Computed values

formula & space group & method & E$_{f}$ [eV per atom] & measured \\
\hline
Ba1 F4 Pb1 & #123 & r2SCAN & -3.36 & - \\
dolomite-type BaTi(BO$_{3}$)$_{2}$ & - & r2SCAN & -3.05 & - \\
In1 Li1 Pb1 Se3 & #63 & r2SCAN+rVV10 & -0.82 & - \\
B2 Be1 Co1 Ir1 & #129 & r2SCAN & -0.28 & - \\
zincblende BeO & - & HSE06 & -2.86 & BeO (bromellite, P63mc): formation enthalpy = -608.35 kJ/mol (298.15 K) \\
Ag1 C1 N1 O1 & #11 & rev-vdW-DF2 & -0.27 & formation enthalpy = -21.1 kcal/mol (cyanate, 298 K) \\
Li6 Ni1 Si2 & #156 & r2SCAN & -0.23 & - \\
As1 S1 Zr1 & #129 & PBE & -1.12 & - \\